DFT results

| Compound | Space group | System | Functional | Result |
|---|---|---|---|---|
| RuAg | Cmmm | at 6 GPa | GGA-PBE | density of states N(E) averaged over approximately E_F ± 0.2 eV 1.275 states/eV per atom; mean Fermi velocity ⟨v_F⟩ 3.781 10⁵ m/s; electron spin polarization in an energy window around E_F 3.13 %; largest on-site spin moment 0.428 μB |
| TiTaC2 | R-3m | - | GGA-PBEsol | density of states N(E) averaged over approximately E_F ± 0.2 eV 0.297 states/eV per atom; mean Fermi velocity ⟨v_F⟩ 6.729 10⁵ m/s |
| Ti2NiCo3 | Amm2, no. 38 | - | TPSS | density of states N(E) averaged over approximately E_F ± 0.2 eV 1.084 states/eV per atom |
| ordered Hf0.5Zr0.5N | R-3m, no. 166 | - | GGA-PBE | density of states N(E) averaged over approximately E_F ± 0.2 eV 0.311 states/eV per atom; mean Fermi velocity ⟨v_F⟩ 8.635 10⁵ m/s |
| TiRh | P-6m2 | - | LDA | density of states N(E) averaged over approximately E_F ± 0.2 eV 1.464 states/eV per atom; mean Fermi velocity ⟨v_F⟩ 2.625 10⁵ m/s |
| SnAgLi2 | Fm-3m, no. 225 | - | GGA-PBEsol | density of states N(E) averaged over approximately E_F ± 0.2 eV 0.285 states/eV per atom; mean Fermi velocity ⟨v_F⟩ 10.81 10⁵ m/s |
| ReSSe | - | sheet, at the lattice parameters of WSSe | r²SCAN | density of states N(E) averaged over approximately E_F ± 0.2 eV 1.088 states/eV per atom |
| NiPdCo | P3m1, no. 156 | - | GGA-PBE | density of states N(E) averaged over approximately E_F ± 0.2 eV 1.177 states/eV per atom; mean Fermi velocity ⟨v_F⟩ 3.103 10⁵ m/s; electron spin polarization in an energy window around E_F -71.66 %; largest on-site spin moment 1.905 μB |
| MoNb | Imma, no. 74 | - | LDA | density of states N(E) averaged over approximately E_F ± 0.2 eV 0.613 states/eV per atom; mean Fermi velocity ⟨v_F⟩ 6.786 10⁵ m/s |
| Zr3CN2 | Immm | +2% uniaxial strain along [001] | GGA-PBE | density of states N(E) averaged over approximately E_F ± 0.2 eV 0.285 states/eV per atom; strain energy 5.975 meV per atom; tension-positive uniaxial stress 7.322 GPa |
| SnMgO2 | R-3m, no. 166 | at the lattice parameters of MgZnO2 | GGA-PBEsol | density of states N(E) averaged over approximately E_F ± 0.2 eV 0.153 states/eV per atom; mean Fermi velocity ⟨v_F⟩ 3.442 10⁵ m/s |
| HfWS3Se | P3m1, no. 156 | - | LDA | density of states N(E) averaged over approximately E_F ± 0.2 eV 0.262 states/eV per atom |